First-principles data

compound	symmetry	case	method	remark	formation energy E_f [eV]
Sn3Ge4	Cm	neutral Ge vacancy (site 4 of 8), 42-atom cell, Sn-rich	MACE-MPA-0 (machine-learned potential)	-	1.06
CuMg7O8	P4/mmm	neutral Mg-on-Cu antisite, 64-atom cell, from the pure elements	DFT-LDA	doubtful: it includes the strain energy of another functional's geometry	-4.43
anti-rutile dititanium nitride	-	neutral N vacancy, 24-atom cell, Ti-rich	DFT (r2SCAN)	-	0.18
Rh3Ca2P	R-3m	neutral Ca vacancy, 24-atom cell, from the pure elements	DFT (PBEsol)	-	2.24